Calculated properties

Compound	Space group	Case	Functional	Remark	Binding energy of the complex (positive if association is favoured) [eV]
Cu	Fm-3m, cubic	Al_Cu-C_i pair, separated by 4.04 Å, 1 host atom adjacent to both, 6 Cu around C, 108-site supercell	r2SCAN	not checked against measurements; may not be converged with the k-mesh	0.012